DFT results

| Crystal | System | Method | Remark | log₁₀ of the uptake-rate ratio of TiSi2(001) to SiO2 at 150 °C | log₁₀ of the uptake-rate ratio of TiSi2(001) to SiO2 at 250 °C |
|---|---|---|---|---|---|
| adsorbate-free C54-TiSi2(001) with respect to amorphous SiO2 with 4.1 surface OH groups/nm² | initial uptake of HfCl4 after the inhibitor butanal (100 Pa; a layer with a one-molecule gap in each cell wherever it stays), precursor at 10 Pa | transition-state theory on optB88-vdW//r2SCAN+rVV10 (no better than guessing on published processes) | r2SCAN+rVV10 missed its lab check on sticking probabilities; first steps on ideal surfaces, not a film's selectivity; one patch of a glass that a learned potential made; the slab has a lower form; this approach missed its lab check on selectivity; uptake on TiSi2(001) is rough | 0.0 | 0.0 |